Task: estimate the ωB97M-V/C-PCM//B3LYP-D4 result for Si-Si oxidation by ClO⁻(aq) at SiH<sub>2</sub>-Si (edge of H-passivated Si10 cage, Si(100) cluster model) (explicit solvation by 3 extra waters, 1 molar etchant, oxidation in more than one elementary step) (remark: this method missed its lab check; only the oxidant's O transfer was searched, and its Cl transfer may be much faster).
Answer: free energy of activation ΔG<sub>act</sub> (25 °C, max. rise from reactants or any prior minimum) 58.3 kJ mol⁻¹ and log10 k (Eyring, per bond, k in s⁻¹, 25 °C, 1 M etchant) 2.6

Task: estimate the ωB97M-V/SMD//B3LYP-D4 result for Ge-O bond breaking by HCl(aq) in GeO modeled as a Ge(OH)-OGeOH cluster (microsolvated by 3 additional H2O, c(preassociated etchant) = 1 mol/L, competing associative path, not the lowest path found) (remark: this method missed its lab check; rough, as a constrained structure stands in for a saddle).
Answer: free energy of activation ΔG<sub>act</sub> (25 °C, max. rise from reactants or any prior minimum) 23.7 kJ mol⁻¹

Q: What does PBE0-D3(BJ)/SMD//B3LYP-D4 give for aqueous Si-Ge scission with HF<sub>2</sub>⁻ as the etching species (SiH<sub>2</sub>(GeH<sub>3</sub>)-GeH<sub>3</sub> cluster for SiGe) (associative attack at 1 molar etchant, with 2 more water molecules included explicitly) (remark: this method missed its lab check; ωB97M-V's barriers for Ge and SiGe are far above those from measured etch rates)?
A: The free energy of activation ΔG<sub>act</sub> (25 °C, max. rise from reactants or any prior minimum) is 93.2 kJ mol⁻¹ and the log10 k (Eyring, per bond, k in s⁻¹, 25 °C, 1 M etchant) is -3.5.

Task: estimate the LC-ωPBE-D3(BJ)/SMD//B3LYP-D4 result for aqueous Si–N cleavage of the SiF<sub>3</sub>-NHSiH<sub>3</sub> cluster model of SiN_x with water as the reactant and H<sub>2</sub>SO<sub>4</sub> as the promoter (associative reaction path, 1 M etchant as a preformed complex, 3 added explicit waters) (remark: this method missed its lab check; rough, as its top isn't a saddle; ωB97M-V's Si-N barriers are far below those from measured etch rates).
Answer: largest free energy barrier at 25 °C measured from the reactants or any preceding on- or off-pathway minimum 51.7 kJ mol⁻¹

Q: What does ωB97M-V/SMD//B3LYP-D4 give for the oxidative attack of Br<sub>2</sub> on the Si–Si bond of Si(SiH<sub>3</sub>)(OH)<sub>2</sub>–SiH<sub>3</sub> (a cluster representing silicon) in water (concerted oxidation with 3 additional explicit waters, etchant concentration 1 mol L⁻¹) (remark: this method missed its lab check)?
A: The free energy of activation ΔG<sub>act</sub> (25 °C, max. rise from reactants or any prior minimum) is 70.3 kJ mol⁻¹, the log10 k (Eyring, per bond, k in s⁻¹, 25 °C, 1 M etchant) is 0.5 and the log k<sub>2</sub> (Eyring, per bond, k<sub>2</sub> in M⁻¹ s⁻¹, 25 °C, infinite dilution) is 0.5.

Task: estimate the PBE0-D3(BJ)/SMD//B3LYP-D4 result for aqueous Si–N hydrolysis of the Si(NH<sub>2</sub>)<sub>2</sub>(OH)-NH<sub>2</sub> cluster model of SiN_x with water as the attacking species (3 further explicit waters, in pure water, a second alternative to the lowest path found, associative path) (remark: this method missed its lab check; ωB97M-V's Si-N barriers are far below those from measured etch rates).
Answer: free energy of activation ΔG<sub>act</sub> (25 °C, max. rise from reactants or any prior minimum) 55.7 kJ mol⁻¹

Task: estimate the PBE0-D3(BJ)/SMD//B3LYP-D4 result for the aqueous cleavage of the Zr-O bond of Zr(OSiH3)2(OH)-OSiH3 (a cluster model of a silicate of Zr) by HCl (3 further explicit waters, etchant at 1 mol/L, its parts already together, an alternative to the lowest path found, a path on which the metal first binds the new group) (remark: this method missed its lab check; the metal has fewer neighbors than in many solids, so may react far more easily than its film; the metal may hold too few waters; ωB97M-V's barriers on metals are below measured ones; forms with a further bridge, which can be much lower, were left out).
Answer: free energy of activation ΔG<sub>act</sub> (25 °C, max. rise from reactants or any prior minimum) 101.0 kJ mol⁻¹

Q: What does ωB97M-V/C-PCM//B3LYP-D4 give for Sc–N bond breaking in Sc(OH)F(H<sub>2</sub>O)-NHSc(OH)<sub>2</sub>(H<sub>2</sub>O) (ScN model cluster) by H<sub>2</sub>O<sub>2</sub>(aq) with its O–O bond retained (3 extra explicit H2O, [etchant] = 1 M, incoming ligand coordinates to the metal first) (remark: this method missed its lab check; the metal has fewer neighbors than in many solids, so may react far more easily than its film; the metal may hold too few waters; ωB97M-V's barriers on metals are below measured ones; forms with a further bridge, which can be much lower, were left out)?
A: The largest free energy barrier at 25 °C measured from the reactants or any preceding on- or off-pathway minimum is 51.7 kJ mol⁻¹ and the log10 k (Eyring, per bond, k in s⁻¹, 25 °C, 1 M etchant) is 3.7.

Task: estimate the LC-ωPBE-D3(BJ)/SMD//B3LYP-D4 result for the aqueous cleavage of the Ge-Si bond of GeH3-SiH3 (a cluster model of SiGe) by HF with H3O⁺ (3 further explicit waters, etchant at 1 mol/L, its parts already together, an alternative to the lowest path found, dissociative path) (remark: this method missed its lab check; rough, as a constrained structure stands in for a saddle; ωB97M-V's barriers for Ge and SiGe are far above those from measured etch rates).
Answer: free energy of activation ΔG<sub>act</sub> (25 °C, max. rise from reactants or any prior minimum) 195.5 kJ mol⁻¹

Task: estimate the PBE0-D3(BJ)/SMD//B3LYP-D4 result for the aqueous cleavage of the Ta-O bond of TaO(OH)2-OTaO(OH)2 (a cluster model of Ta2O5) by HF (6 further explicit waters, etchant at 1 mol/L, a path on which the metal first binds the new group) (remark: this method missed its lab check; the metal has fewer neighbors than in many solids, so may react far more easily than its film; the metal may hold too few waters; ωB97M-V's barriers on metals are below measured ones; forms with a further bridge, which can be much lower, were left out).
Answer: free energy of activation ΔG<sub>act</sub> (25 °C, max. rise from reactants or any prior minimum) 57.1 kJ mol⁻¹ and log10 k (Eyring, per bond, k in s⁻¹, 25 °C, 1 M etchant) 2.8

Task: estimate the r2SCAN-D4/SMD//B3LYP-D4 result for In-Sb bond breaking by HBr(aq) in InSb modeled as an In(OH)<sub>2</sub>(H<sub>2</sub>O)-SbH<sub>2</sub> cluster (1 M preassembled etchant plus 3 more explicit water molecules, initial binding of the incoming ligand at the metal, not the lowest channel identified) (remark: this method missed its lab check; the metal has fewer neighbors than in many solids, so may react far more easily than its film; the metal may hold too few waters; ωB97M-V's barriers on metals are below measured ones).
Answer: free energy of activation ΔG<sub>act</sub> (25 °C, max. rise from reactants or any prior minimum) 131.6 kJ mol⁻¹

Task: estimate the PBE0-D3(BJ)/SMD//B3LYP-D4 result for the aqueous cleavage of the Si-Si bond of Si(SiH3)(OH)2-SiH3 (a cluster model of silicon) by water (1 further explicit water, in pure water, an alternative to the lowest path found, direct path with no adduct) (remark: this method missed its lab check).
Answer: free energy of activation ΔG<sub>act</sub> (25 °C, max. rise from reactants or any prior minimum) 117.1 kJ mol⁻¹

Q: What does ωB97M-V/SMD//B3LYP-D4 give for oxidation in aqueous solution of the Si-Si bond in SiH<sub>2</sub>-Si on an edge of a ten-silicon-atom cage capped with H, mimicking a (100) face, by H<sub>2</sub>O<sub>2</sub> together with NH<sub>3</sub> (stepwise oxidation mechanism, with 3 additional explicit waters, etchant as a preformed complex at 1 M) (remark: this method missed its lab check)?
A: The free energy of activation ΔG<sub>act</sub> (25 °C, max. rise from reactants or any prior minimum) is 82.9 kJ mol⁻¹ and the log10 of the reaction rate per bond in 1/s from the Eyring equation at 25 °C with the preassociated etchant complex at 1 M is -1.7.

Q: What does PBE0-D3(BJ)/SMD//B3LYP-D4 give for the aqueous oxidation of the Si-Si bond of SiH(SiH3)F-SiH3 (a cluster model of silicon) by H2O2 with HF (3 further explicit waters, etchant at 1 mol/L, its parts already together, multistep oxidation) (remark: this method missed its lab check)?
A: The free energy of activation ΔG<sub>act</sub> (25 °C, max. rise from reactants or any prior minimum) is 73.8 kJ mol⁻¹ and the log10 of the reaction rate per bond in 1/s from the Eyring equation at 25 °C with the preassociated etchant complex at 1 M is -0.1.

Q: What does r2SCAN-D4/SMD//B3LYP-D4 give for aqueous Sc-N scission with OH⁻ as the etching species (ScCl<sub>2</sub>(H<sub>2</sub>O)-NHSc(OH)<sub>2</sub>(H<sub>2</sub>O) cluster for ScN) (1 M etchant, +3 explicit H2O, hydrolytic cleavage) (remark: this method missed its lab check; the metal has fewer neighbors than in many solids, so may react far more easily than its film; the metal may hold too few waters; ωB97M-V's barriers on metals are below measured ones; forms with a further bridge, which can be much lower, were left out)?
A: The free energy of activation ΔG<sub>act</sub> (25 °C, max. rise from reactants or any prior minimum) is 44.5 kJ mol⁻¹ and the log10 k (Eyring, per bond, k in s⁻¹, 25 °C, 1 M etchant) is 5.0.

Task: estimate the r2SCAN-D4/SMD//B3LYP-D4 result for the aqueous cleavage of the Si-O bond of Si(CH3)(OH)2-OSiH3 (a cluster model of a low-k organosilicate) by HF (6 further explicit waters, etchant at 1 mol/L, associative path) (remark: this method missed its lab check).
Answer: free energy of activation ΔG<sub>act</sub> (25 °C, max. rise from reactants or any prior minimum) 54.6 kJ mol⁻¹ and log10 k (Eyring, per bond, k in s⁻¹, 25 °C, 1 M etchant) 3.2

Q: What does ωB97M-V/SMD//B3LYP-D4 give for the aqueous cleavage of the Si-O bond of Si(OH)3-OSO2OH (a cluster model of SiO2 in sulfuric acid) by OH⁻ with N(CH3)4⁺ (microsolvated by 3 additional H2O, c(preassociated etchant) = 1 mol/L, competing associative path, not the lowest path found) (remark: this method missed its lab check)?
A: The free energy of activation ΔG<sub>act</sub> (25 °C, max. rise from reactants or any prior minimum) is 45.9 kJ mol⁻¹.

Q: What does ωB97M-V/C-PCM//B3LYP-D4 give for Ga-P bond breaking by H<sub>3</sub>PO<sub>4</sub>(aq) in GaP modeled as a Ga(OH)<sub>2</sub>(H<sub>2</sub>O)-PH<sub>2</sub> cluster (4 extra explicit H2O, [etchant] = 1 M, incoming ligand coordinates to the metal first) (remark: this method missed its lab check; the metal has fewer neighbors than in many solids, so may react far more easily than its film; the metal may hold too few waters; ωB97M-V's barriers on metals are below measured ones)?
A: The free energy of activation ΔG<sub>act</sub> (25 °C, max. rise from reactants or any prior minimum) is 69.8 kJ mol⁻¹ and the log10 k (Eyring, per bond, k in s⁻¹, 25 °C, 1 M etchant) is 0.6.

Task: estimate the PBE0-D3(BJ)/SMD//B3LYP-D4 result for aqueous Ga-N scission with HF<sub>2</sub>⁻ as the etching species (GaF<sub>2</sub>(H<sub>2</sub>O)-NHGa(OH)<sub>2</sub>(H<sub>2</sub>O) cluster for GaN) (3 extra explicit H2O, [etchant] = 1 M, incoming ligand coordinates to the metal first) (remark: this method missed its lab check; rough, as its top isn't a saddle; the metal has fewer neighbors than in many solids, so may react far more easily than its film; the metal may hold too few waters; ωB97M-V's barriers on metals are below measured ones; forms with a further bridge, which can be much lower, were left out).
Answer: free energy of activation ΔG<sub>act</sub> (25 °C, max. rise from reactants or any prior minimum) 64.4 kJ mol⁻¹ and log10 k (Eyring, per bond, k in s⁻¹, 25 °C, 1 M etchant) 1.5

Task: estimate the ωB97M-V/SMD//B3LYP-D4 result for the aqueous oxidation of the Si-Ge bond of Si(OH)2-Ge on an edge of a ten-atom cage cut from silicon and capped with H, as on a (100) face, with Si elsewhere (a cluster model of SiGe) by HO2⁻ (explicit solvation by 3 extra waters, 1 molar etchant, oxidation in more than one elementary step) (remark: this method missed its lab check; ωB97M-V's barriers for Ge and SiGe are far above those from measured etch rates).
Answer: free energy of activation ΔG<sub>act</sub> (25 °C, max. rise from reactants or any prior minimum) 40.3 kJ mol⁻¹, log10 k (Eyring, per bond, k in s⁻¹, 25 °C, 1 M etchant) 5.7 and log k<sub>2</sub> (Eyring, per bond, k<sub>2</sub> in M⁻¹ s⁻¹, 25 °C, infinite dilution) 9.5

Task: estimate the ωB97M-V/SMD//B3LYP-D4 result for the aqueous etch step in which water, assisted by NH<sub>3</sub>, cleaves the Si-Si bond of the Si cluster model SiH(OH)<sub>2</sub>-SiH<sub>3</sub> (3 additional explicit waters, etchant concentration 1 mol/L, associative mechanism, alternative to the lowest-energy path located) (remark: this method missed its lab check).
Answer: free energy of activation ΔG<sub>act</sub> (25 °C, max. rise from reactants or any prior minimum) 54.1 kJ mol⁻¹

Q: What does ωB97M-V/C-PCM//B3LYP-D4 give for the aqueous cleavage of the In-As bond of In(OH)2(H2O)-AsH2 (a cluster model of InAs) by HF (4 further explicit waters, etchant at 1 mol/L, a path on which the metal first binds the new group) (remark: this method missed its lab check; the metal has fewer neighbors than in many solids, so may react far more easily than its film; the metal may hold too few waters; ωB97M-V's barriers on metals are below measured ones)?
A: The largest free energy barrier at 25 °C measured from the reactants or any preceding on- or off-pathway minimum is 106.8 kJ mol⁻¹ and the log10 k (Eyring, per bond, k in s⁻¹, 25 °C, 1 M etchant) is -5.9.

Q: What does ωB97M-V/SMD//B3LYP-D4 give for the oxidation of the Si–Si bond in the silicon cluster model SiH(SiH<sub>3</sub>)<sub>2</sub>-SiH<sub>3</sub> by HO<sub>2</sub>⁻ in aqueous solution (2 additional explicit waters, etchant concentration 1 mol L⁻¹, via a stepwise oxidation mechanism, not the lowest route located) (remark: this method missed its lab check)?
A: The free energy of activation ΔG<sub>act</sub> (25 °C, max. rise from reactants or any prior minimum) is 59.5 kJ mol⁻¹.

Q: What does ωB97M-V/SMD//B3LYP-D4 give for the aqueous cleavage of the Si-Si bond of Si(OH)3-Si(SiH3)2GeH3 (a cluster model of SiGe) by water (3 further explicit waters, in pure water, an alternative to the lowest path found, associative path) (remark: this method missed its lab check)?
A: The free energy of activation ΔG<sub>act</sub> (25 °C, max. rise from reactants or any prior minimum) is 79.5 kJ mol⁻¹.